Calculated properties

A C atom (in C4H12HfO4; bonded to 3 H and O; C-O 1.39 Å; one of 3 alike) of reacted Hf(OMe)4 (turned into C4H12FHfO4 (with F from the slab, on Si)) on β-Si3N4(0001) with 6.0 F and 6.0 NH per nm² (coverage = 0.67/nm2) was studied in r²SCAN ΔSCF on r²SCAN+rVV10 geometries (remark: not checked against measurements; other products may be lower), where its C 1s binding energy shift relative to C bonded to 3 H and O in gas-phase Hf(OMe)4 equals -0.61 eV, its initial-state part of the C 1s shift (relative to C bonded to 3 H and O in gaseous Hf(OMe)4) equals 0.23 eV and its final-state (screening) part of the C 1s shift (relative to C bonded to 3 H and O in gaseous Hf(OMe)4) equals -0.84 eV.
Within r²SCAN ΔSCF on r²SCAN+rVV10 geometries, a C atom (in C4H13N2Si; bonded to 3 H and N; one of 4 alike) of reacted SiH(NMe2)3 (split into C4H13N2Si (on O) and C2H6N (on Si)) on dried amorphous SiO2, with strained, exposed Si and 1.4 free OH per nm² (coverage 0.69 per nm²) (remark: not checked against measurements; one small patch, and a learned potential made the glass; the surface is metastable, as it has a lower form; other products may be lower) is found to have a C 1s core-electron binding energy shift (ΔCEBE) from C attached to 3 H and one N in gaseous (Me2N)3SiH of 0.13 eV, a C 1s core-level shift in the initial-state approximation, referenced to C bonded to 3 H and N in gaseous HSi(NMe2)3 of 0.77 eV and a final-state (screening) part of the C 1s shift (relative to C bonded to 3 H and N in gaseous SiH(NMe2)3) of -0.64 eV.